DFT results

Within DFT-PBEsol, a (010)-oriented O5TaV surface [P2_1/m] (7.4 Å film) is found to have an ionization potential of 6.64 eV.